Calculated properties

MgHgSeTe(11-20) surface (R3m, rhombohedral) (4.4 Å film) was studied in r2SCAN, where its E_vac − E_CBM equals 3.59 eV.